Calculated properties

1. orthorhombic TcSe₂O₆ (Imm2): HSE theoretical band gap 2.1 eV
2. monoclinic CsTlHfO₃ (C2/m): r²SCAN theoretical band gap 2.9 eV
3. MgAuCl3 (Pnma): r²SCAN theoretical band gap 3.2 eV
4. orthorhombic zinc silicon diarsenide (Pna2₁): HSE theoretical band gap 1.7 eV [experimental value: ZnSiAs2 (chalcopyrite, I-42d): band gap 1.7 eV (298 K)]
5. AgOsBr6 (R-3): r2SCAN+rVV10 theoretical band gap 0.3 eV
6. orthorhombic LiEuAs (Pnma): r2SCAN+rVV10 theoretical band gap 0.0 eV
7. cobaltite (cobalt arsenide sulfide): GGA-PBE theoretical band gap 0.8 eV [experimental value: band gap 0.5 eV (cobaltite)]
8. orthorhombic TaNiBi (Pmma): r²SCAN theoretical band gap 0.0 eV
9. tetragonal Cs₄NbSbCl₁₂ (P4/mmm): HSE theoretical band gap 0.3 eV
10. cubic Hf₃PtN (Pm-3m): GGA-PBE theoretical band gap 0.0 eV
11. monoclinic Cu₂MnTe₂ (C2/c): HSE theoretical band gap 0.5 eV
12. cubic Ba₂YPaO₆ (Fm-3m): HSE theoretical band gap 5.5 eV